DFT results

IrRhSc$_2$ (#123) by r²SCAN → E$_f$ -1.1 eV per atom
half-Heusler PdSnZr by r²SCAN → E$_f$ -0.9 eV per atom
Rb2Hg3PbBi4 (P4mm) by r²SCAN → E$_f$ -0.2 eV per atom
3R-CuO$_2$Rh by r²SCAN → E$_f$ -0.8 eV per atom
FN$_6$Na$_3$ (#164) by HSE06 → E$_f$ -0.6 eV per atom
Hg$_2$Pb (#65) by r²SCAN → E$_f$ 0.0 eV per atom
TbNi2In (Fm-3m) by r²SCAN → E$_f$ -0.4 eV per atom
LaRuSi (P4/nmm) by r²SCAN → E$_f$ -0.8 eV per atom
TlInSe2 (P63/mmc) by r2SCAN+rVV10 → E$_f$ -0.6 eV per atom
AlO$_2$Tl (#155) by HSE06 → E$_f$ -2.2 eV per atom
AlNaCs2Cl6 (Fm-3m, No. 225) by r2SCAN+rVV10 → E$_f$ -2.2 eV per atom
AuRhTh$_2$ (#11) by r²SCAN → E$_f$ -0.8 eV per atom